## gas-phase ligand exchange RhCp(CO)2 + AlCl3 → RhCl(CO)2 + AlCpCl2
ωB97X-D3(BJ) results
TS entropy at 298 K and 1 bar relative to separated reactants (singlet pathway, step 1 of 2): -186.0 J/(mol K)
ΔZPVE (TS minus isolated reactants, singlet PES, step 1 of 2): -0.2 kJ/mol

## HfCp(NMe2)3 adsorbed on β-Si3N4(0001) with 6.0 OH and 6.0 NH per nm², coverage 0.67 per nm², reacted: HfC11H24N3 (with H from the surface, on O)
rev-vdW-DF2//r²SCAN+rVV10 results
remark: not checked against measurements; the surface is metastable, as it has a lower form; other products may be lower
energy of reactive adsorption from the gas phase, negative for exothermic adsorption: -1.15 eV